Computed values

harmonic transition-state theory on optB88-vdW//rev-vdW-DF2 run on the reaction IrCl(CO)3* + AlH2* → Ir(CO)3* + AlH2Cl* on Ir(111) (remark: the same calculation in rev-vdW-DF2 missed its lab check on barriers; a bond is so stretched that an adsorbate may be little more than its pieces) finished: base-10 logarithm of the per-site forward rate constant in s⁻¹ at 200 °C and unit coverages = 9.6, base-10 logarithm of the per-site forward rate constant in s⁻¹ at 300 °C and unit coverages = 10.2, base-10 logarithm of the per-site forward rate constant in s⁻¹ at 400 °C and unit coverages = 10.5, 300 °C reverse rate constant per site at unit coverages, log10(k/s⁻¹) = -1.3
harmonic transition-state theory on r2SCAN+rVV10//rev-vdW-DF2 run on H2O* → OH* + H* on O-precovered, Si-terminated tetragonal MoSi2(112) (14.5 O/nm²), in-plane cell area 1.24 nm² (remark: the same calculation in rev-vdW-DF2 missed its lab check on clean surfaces' barriers; the surface itself rearranges; the layer has a lower arrangement that the search missed; the barrier may be too high, as the path starts above the reactants' lowest state; the layer rearranges into a higher form than its reference, and a lower one may exist; may include a further rebuilding of the surface) finished: base-10 logarithm of the forward reaction rate constant in s⁻¹ at 200 °C = -0.2, base-10 logarithm of the forward reaction rate constant in s⁻¹ at 300 °C = 2.2, base-10 logarithm of the forward reaction rate constant in s⁻¹ at 400 °C = 3.9
harmonic transition-state theory on r2SCAN+rVV10//rev-vdW-DF2 run on CH3NHCHCH2(a) → CH3NHCCH2(a) + H(a) on the Ru(0001) facet (remark: the same calculation in rev-vdW-DF2 missed its lab check on barriers) finished: base-10 logarithm of the forward reaction rate constant in s⁻¹ at 200 °C = 10.8, base-10 logarithm of the forward reaction rate constant in s⁻¹ at 300 °C = 11.3, base-10 logarithm of the forward reaction rate constant in s⁻¹ at 400 °C = 11.6, 300 °C reverse rate constant per site at unit coverages, log10(k/s⁻¹) = 6.9, reactive sticking coefficient at 300 °C (log10) = 0.0
harmonic transition-state theory on r2SCAN+rVV10//rev-vdW-DF2 run on conversion of ZnCl* + H* to Zn* + HCl* over the tungsten (110) surface (remark: the same calculation in rev-vdW-DF2 missed its lab check on barriers; no saddle was found on the path) finished: base-10 logarithm of the per-site forward rate constant in s⁻¹ at 200 °C and unit coverages = -10.7, base-10 logarithm of the per-site forward rate constant in s⁻¹ at 300 °C and unit coverages = -6.0, base-10 logarithm of the per-site forward rate constant in s⁻¹ at 400 °C and unit coverages = -2.7, 300 °C reverse rate constant per site at unit coverages, log10(k/s⁻¹) = 10.9
harmonic transition-state theory on rev-vdW-DF2 run on CH2CCHCH(a) → CH2CCHC(a) + H(a) on the Rh(111) facet (remark: this method missed its lab check on barriers) finished: base-10 logarithm of the forward reaction rate constant in s⁻¹ at 200 °C = 8.6, base-10 logarithm of the forward reaction rate constant in s⁻¹ at 300 °C = 9.4, base-10 logarithm of the forward reaction rate constant in s⁻¹ at 400 °C = 10.0, 300 °C reverse rate constant per site at unit coverages, log10(k/s⁻¹) = 8.4
harmonic transition-state theory on rev-vdW-DF2 run on reaction Sc(CH3C(O)CHC(CH2)O)(acac)* → Sc(acac)* + CH3C(O)CHC(CH2)O* on Al/Sc-terminated Al3Sc(111), acac: acetylacetonate (remark: this method missed its lab check on barriers) finished: base-10 logarithm of the forward reaction rate constant in s⁻¹ at 200 °C = -8.8, base-10 logarithm of the forward reaction rate constant in s⁻¹ at 300 °C = -5.0, base-10 logarithm of the forward reaction rate constant in s⁻¹ at 400 °C = -2.3, 300 °C reverse rate constant per site at unit coverages, log10(k/s⁻¹) = 0.9
harmonic transition-state theory on RPBE//rev-vdW-DF2 run on reaction between adsorbed Al(CH3CH(CH2)CH3)3Cl and adsorbed RuCl(CO)3 that yields adsorbed Al(CH3CH(CH2)CH3)2Cl and adsorbed Ru(CH3CH(CH2)CH3)Cl(CO)3 on the Al-terminated (100) surface of RuAl (remark: a much lower path may exist) finished: base-10 logarithm of the per-site forward rate constant in s⁻¹ at 200 °C and unit coverages = -7.9, base-10 logarithm of the per-site forward rate constant in s⁻¹ at 300 °C and unit coverages = -4.2, base-10 logarithm of the per-site forward rate constant in s⁻¹ at 400 °C and unit coverages = -1.7, 300 °C reverse rate constant per site at unit coverages, log10(k/s⁻¹) = -0.1
harmonic transition-state theory on r2SCAN+rVV10//rev-vdW-DF2 run on the reaction MoCp(CO)2(NO)* → MoCp(CO)2* + NO* on Mo(110) precovered with 11.4 H per nm², 1.75 nm² cell (remark: the same calculation in rev-vdW-DF2 missed its lab check on clean surfaces' barriers; an adsorbed state may be short-lived; only an estimate, as no saddle converged; may be too fast, as any rise to the separated fragments isn't counted) finished: base-10 logarithm of the forward reaction rate constant in s⁻¹ at 200 °C = 6.1, base-10 logarithm of the forward reaction rate constant in s⁻¹ at 300 °C = 7.3, base-10 logarithm of the forward reaction rate constant in s⁻¹ at 400 °C = 8.2
harmonic transition-state theory on optB88-vdW//rev-vdW-DF2 run on the reaction SiH3Cl* → SiH2Cl* + H* on Si-terminated C54-TiSi2(111) precovered with 8.8 Si per nm², 1.36 nm² cell (remark: the same calculation in rev-vdW-DF2 missed its lab check on clean surfaces' barriers) finished: base-10 logarithm of the forward reaction rate constant in s⁻¹ at 200 °C = 1.5, base-10 logarithm of the forward reaction rate constant in s⁻¹ at 300 °C = 3.2, base-10 logarithm of the forward reaction rate constant in s⁻¹ at 400 °C = 4.4, 300 °C reverse rate constant per site at unit coverages, log10(k/s⁻¹) = 0.1, reactive sticking coefficient at 300 °C (log10) = -8.6
harmonic transition-state theory on rev-vdW-DF2 run on cleavage of chlorine from surface-bound SiCl3N(CH3)2, with SiCl2N(CH3)2 and Cl both staying adsorbed, on NiSi2(111) terminated by silicon (remark: this method missed its lab check on barriers) finished: base-10 logarithm of the forward reaction rate constant in s⁻¹ at 200 °C = 3.0, base-10 logarithm of the forward reaction rate constant in s⁻¹ at 300 °C = 4.5, base-10 logarithm of the forward reaction rate constant in s⁻¹ at 400 °C = 5.5, 300 °C reverse rate constant per site at unit coverages, log10(k/s⁻¹) = -3.0, reactive sticking coefficient at 300 °C (log10) = -8.1
harmonic transition-state theory on optB88-vdW//rev-vdW-DF2 run on reaction Mo(N(CH3)2)3(NH2)* → Mo(N(CH3)2)3(NH)* + H* on Mo/N-terminated β-Mo2N(001) (remark: the same calculation in rev-vdW-DF2 missed its lab check on barriers) finished: base-10 logarithm of the forward reaction rate constant in s⁻¹ at 200 °C = 5.0, base-10 logarithm of the forward reaction rate constant in s⁻¹ at 300 °C = 6.4, base-10 logarithm of the forward reaction rate constant in s⁻¹ at 400 °C = 7.4, 300 °C reverse rate constant per site at unit coverages, log10(k/s⁻¹) = 0.9
harmonic transition-state theory on rev-vdW-DF2 run on formation of adsorbed EtCp and SiI from adsorbed cyclo[C(CH2CH3)(SiI)CHCHCHCH] on CsCl-type RuSi(110) terminated by both ruthenium and silicon (remark: this method missed its lab check on barriers) finished: base-10 logarithm of the forward reaction rate constant in s⁻¹ at 200 °C = 6.8, base-10 logarithm of the forward reaction rate constant in s⁻¹ at 300 °C = 8.0, base-10 logarithm of the forward reaction rate constant in s⁻¹ at 400 °C = 8.9, 300 °C reverse rate constant per site at unit coverages, log10(k/s⁻¹) = 8.1
harmonic transition-state theory on rev-vdW-DF2 run on the reaction AlH2(CH2CHCH2)* → AlH2* + CH2CHCH2* on Al/Ir-terminated IrAl(110) (remark: this method missed its lab check on barriers; a bond is so stretched that an adsorbate may be little more than its pieces; the barrier may be far too high, as the path may not begin at the reactant's lowest pose; an earlier saddle may be higher) finished: base-10 logarithm of the forward reaction rate constant in s⁻¹ at 200 °C = -2.8, base-10 logarithm of the forward reaction rate constant in s⁻¹ at 300 °C = -0.4, base-10 logarithm of the forward reaction rate constant in s⁻¹ at 400 °C = 1.3, 300 °C reverse rate constant per site at unit coverages, log10(k/s⁻¹) = -2.6
harmonic transition-state theory on rev-vdW-DF2 run on the reaction SiH2OC(CH3)(CHC(CH3)(O))* → SiHOC(CH3)(CHC(CH3)(O))* + H* on Si-terminated IrSi(011) (axes b < a < c) (remark: this method missed its lab check on barriers) finished: base-10 logarithm of the forward reaction rate constant in s⁻¹ at 200 °C = 11.8, base-10 logarithm of the forward reaction rate constant in s⁻¹ at 300 °C = 12.0, base-10 logarithm of the forward reaction rate constant in s⁻¹ at 400 °C = 12.2, 300 °C reverse rate constant per site at unit coverages, log10(k/s⁻¹) = 9.9
harmonic transition-state theory on RPBE//rev-vdW-DF2 run on O–P bond scission of PO* to O* + P* over the Al/Co termination of CoAl(110) finished: base-10 logarithm of the forward reaction rate constant in s⁻¹ at 200 °C = 7.5, base-10 logarithm of the forward reaction rate constant in s⁻¹ at 300 °C = 8.3, base-10 logarithm of the forward reaction rate constant in s⁻¹ at 400 °C = 8.9, 300 °C reverse rate constant per site at unit coverages, log10(k/s⁻¹) = 6.7
harmonic transition-state theory on RPBE//rev-vdW-DF2 run on cleavage of chlorine from surface-bound SiCl3CH3, with SiCl2CH3 and Cl both staying adsorbed, on TaSi2(10-12) terminated by silicon (remark: the reactant is unbound in this method, so this means little) finished: base-10 logarithm of the forward reaction rate constant in s⁻¹ at 200 °C = 2.6, base-10 logarithm of the forward reaction rate constant in s⁻¹ at 300 °C = 4.3, base-10 logarithm of the forward reaction rate constant in s⁻¹ at 400 °C = 5.4
harmonic transition-state theory on r2SCAN+rVV10//rev-vdW-DF2 run on breakdown of CH3C(CH2)NC(CH2)N already adsorbed on Ni/Si-terminated NiSi(111) into CH3CCH2* and CH2C(N)N* (remark: the same calculation in rev-vdW-DF2 missed its lab check on barriers) finished: base-10 logarithm of the forward reaction rate constant in s⁻¹ at 200 °C = 1.0, base-10 logarithm of the forward reaction rate constant in s⁻¹ at 300 °C = 3.2, base-10 logarithm of the forward reaction rate constant in s⁻¹ at 400 °C = 4.8, 300 °C reverse rate constant per site at unit coverages, log10(k/s⁻¹) = -5.6
harmonic transition-state theory on optB88-vdW//rev-vdW-DF2 run on reaction TiNCl* + H* → TiN* + HCl* on N/Ti-terminated TiN(100) (remark: the same calculation in rev-vdW-DF2 missed its lab check on barriers; freeing the products takes more than this barrier; a lower minimum lies just before the saddle; only an estimate, as no saddle converged; a reactant or product has no intact minimum) finished: base-10 logarithm of the per-site forward rate constant in s⁻¹ at 200 °C and unit coverages = -9.4, base-10 logarithm of the per-site forward rate constant in s⁻¹ at 300 °C and unit coverages = -5.3, base-10 logarithm of the per-site forward rate constant in s⁻¹ at 400 °C and unit coverages = -2.4
harmonic transition-state theory on RPBE//rev-vdW-DF2 run on cleavage of iodine from surface-bound Al(C2H5)2I, with Al(C2H5)2 and I both staying adsorbed, on Al3Ti(110) terminated by aluminum finished: base-10 logarithm of the forward reaction rate constant in s⁻¹ at 200 °C = 11.0, base-10 logarithm of the forward reaction rate constant in s⁻¹ at 300 °C = 11.2, base-10 logarithm of the forward reaction rate constant in s⁻¹ at 400 °C = 11.3, 300 °C reverse rate constant per site at unit coverages, log10(k/s⁻¹) = 8.4, reactive sticking coefficient at 300 °C (log10) = -4.7
harmonic transition-state theory on optB88-vdW//rev-vdW-DF2 run on reaction TiBr* → Ti* + Br* on Si-terminated TiSi(210) (axes b < c < a) (remark: the same calculation in rev-vdW-DF2 missed its lab check on barriers) finished: base-10 logarithm of the forward reaction rate constant in s⁻¹ at 200 °C = 0.9, base-10 logarithm of the forward reaction rate constant in s⁻¹ at 300 °C = 2.9, base-10 logarithm of the forward reaction rate constant in s⁻¹ at 400 °C = 4.3, 300 °C reverse rate constant per site at unit coverages, log10(k/s⁻¹) = 11.7
harmonic transition-state theory on optB88-vdW//rev-vdW-DF2 run on reaction CHNH* → CNH* + H* on Si-terminated ZrSi2(021) (axes c < a < b) (remark: the same calculation in rev-vdW-DF2 missed its lab check on barriers) finished: base-10 logarithm of the forward reaction rate constant in s⁻¹ at 200 °C = 2.8, base-10 logarithm of the forward reaction rate constant in s⁻¹ at 300 °C = 4.5, base-10 logarithm of the forward reaction rate constant in s⁻¹ at 400 °C = 5.8, 300 °C reverse rate constant per site at unit coverages, log10(k/s⁻¹) = 6.5
harmonic transition-state theory on r2SCAN+rVV10//rev-vdW-DF2 run on reaction Ti(N(CH3)2)(Cp)* → Ti(N(CH3)2)* + (Cp)* on Al-terminated γ-TiAl(110) (remark: the same calculation in rev-vdW-DF2 missed its lab check on barriers; the energy of spin polarization is rev-vdW-DF2's; the slab's lower magnetic state isn't used) finished: base-10 logarithm of the forward reaction rate constant in s⁻¹ at 200 °C = -10.7, base-10 logarithm of the forward reaction rate constant in s⁻¹ at 300 °C = -6.4, base-10 logarithm of the forward reaction rate constant in s⁻¹ at 400 °C = -3.3, 300 °C reverse rate constant per site at unit coverages, log10(k/s⁻¹) = 8.0